Calculated properties

compound	space group	case	theory	remark	result
PdPtF$_{6}$(11-20)	R-3, rhombohedral	5.3 Å thick layer	GGA-PBE	-	D(E) averaged from about 0.2 eV below to about 0.2 eV above E$_{F}$ 1.377 states/eV per atom
K$_{2}$LaScNb$_{4}$O$_{12}$	I4/mmm, tetragonal	-	r²SCAN	doubtful: the cell and its end members may not have kept one structure	mixing enthalpy with respect to P4/mmm KLaNb$_{2}$O$_{6}$ and P4/mmm KScNb$_{2}$O$_{6}$ -0.058 meV per atom
Na$_{2}$Au$_{3}$	-	slab model of the (100) surface, approx. thickness 7 Å, Ag instead of the outermost Au	GGA-PBEsol	-	work function 3.8 eV
Ga3Al2P4As	Imm2	neutral Ga vacancy (next to 1 As and 3 P), 30-atom cell, from the pure elements	LDA	doubtful: it includes the strain energy of another functional's geometry	defect formation enthalpy ΔH$_{f}$ 4.5 eV